When CaCu<sub>2</sub>In (space group Pmma, no. 51) is calculated with AM05 (remark: doubtful: it includes the strain energy of another functional's geometry), the formation energy per atom is -0.21 eV per atom. We ran PBEsol on Sn<sub>4</sub>Ge<sub>7</sub>Pb (space group P3m1, no. 156) and found that its bulk modulus is 51 GPa. We ran r²SCAN+rVV10 on Sc₂STeSe (space group P2/m, monoclinic) and found that its ⟨d⟩ from the Sc site to its 6 NNs is 2.727 Å. We ran BEEF-vdW on LiAgGa2Se4 (space group I-42m) (remark: doubtful: the result may have an error that comes from the set-up or the analysis) and found that its lowest optical phonon frequency at Γ (imaginary shown as negative) is -47.01 cm^-1. We ran PBEsol+DMFT on ordered Ti<sub>0.5</sub>Zr<sub>0.5</sub>S<sub>2</sub> (space group Cm, no. 8) and found that its calculated band gap E<sub>g</sub> is 0.57 eV. When TiWSSe3 (space group P3m1) is calculated with GFN1-xTB (tight binding) (remark: doubtful: it relaxed to a cell whose proportions differ from the given one's by over 8%), the density of states N(E) averaged over approximately E<sub>F</sub> ± 0.2 eV is 0.735 states/eV per atom. We ran MACE-MPA-0 (machine-learned potential) on Ti<sub>2</sub>WNi (space group Fm-3m, no. 225) (+1.5% uniaxial strain along [001]) (remark: without LO-TO splitting) and found that its highest Γ-point phonon frequency is 197 cm^-1. We ran PBEsol on NaInSnF<sub>6</sub> (space group P312, no. 149) (+1% biaxial strain in the (0001) plane) and found that its E<sub>strained</sub> − E<sub>unstrained</sub> is 0.496 meV atom⁻¹ and its half-trace of the in-plane stress tensor (compression negative) is 0.439 GPa.